How well do first-principles methods describe KCl (Pm-3m)?

### Bulk modulus
| source | value | notes |
|---|---|---|
| LDA | 29.9 GPa | calculated |
| PET-MAD-S 1.6 (machine-learned potential) | 21.93 GPa | calculated |
| PBE+D3(BJ) | 22.59 GPa | calculated |
| expt. | 28.7 GPa | 8-coordinate, high-pressure phase |
| expt. | 22.2 GPa | CsCl structure, high-pressure phase, equation-of-state fit extrapolated to zero pressure, high-pressure X-ray diffraction |